First-principles data

GGA-PBEsol gives Co substituting for Fe (site 3 of 3) in Fe5Ga3 (space group Cmmm) (1 in 20) a unit-cell edge length a of 6.641 Å, a b lattice parameter of 7.541 Å, a lattice parameter c of 3.759 Å, an average distance from the dopant site to its 12 nearest neighbors of 2.556 Å and a volumetric strain based on volume per atom of -0.645 %.
GGA-PBEsol gives chromium substituting for iron (site 4 of 4) in Fe15Ni (space group Pm-3m) (site fraction 1/30) (remark: doubtful) an energy of substitution of 0.0 eV.
PBEsol+SOC gives the (1 1 0) surface plane of zinc-blende aluminum arsenide (d_slab = 8.0 Å) (remark: doubtful: it includes the strain energy of another functional's geometry) an E_surf of 0.8 J/m2.
GGA-PBEsol predicts that MnRuP4 (space group P2/m) has a D(E) averaged from about 0.4 eV below to about 0.4 eV above EF of 0.440 states/eV per atom, a spin polarisation near the Fermi level of -42.46 % and a max. atomic spin moment ms of 0.942 μB.
r2SCAN meta-GGA gives the (1 0 1) surface plane of Ruddlesden-Popper Sr3Fe2O6 (d_slab = 7.5 Å) (remark: not the ground state) an E_surf of 0.9 J/m2.
r2SCAN meta-GGA predicts that a neutral missing indium atom (site 3 of 5) in In5GaP6 (space group P3m1) (cell size N_atoms = 36) has a max. atomic spin moment ms of 0.362 μB.
DFT-LDA gives the (110) surface of Ti4FeZn (space group P4/mmm) (8.3 Å film) a magnetic moment of 0.1 μB/atom.
MACE-MPA-0 (machine-learned potential) gives Mn2SnPb3 (space group Fmm2) a S-wave velocity of the polycrystalline material of 1.410 km/s and an elastic-constant Debye temperature TD of 163.7 K.
vdW-DF2 gives molybdenum substituting for silicon in BaSiP2O8 (space group C2/m) (site fraction 1/4) a net magnetic moment of the simulation cell (spin only) of 2 μB and a max. atomic spin moment ms of 1.522 μB.
r2SCAN meta-GGA predicts that the (0 0 1) surface plane of Rb2PdH2 (space group I4/mmm) (d_slab = 19.0 Å) has an ionization potential of 1.9 eV.
HISS predicts that the (1 0 0) surface plane of Fr2AgAuCl6 (space group I4/mmm) (d_slab = 3.6 Å) (remark: doubtful: it includes the strain energy of another functional's geometry) has an E_surf of 0.1 J/m2.
r2SCAN meta-GGA predicts that a sheet of TaPtS2Se2 has a D(E) averaged from about 0.4 eV below to about 0.4 eV above EF of 0.487 states/eV per atom.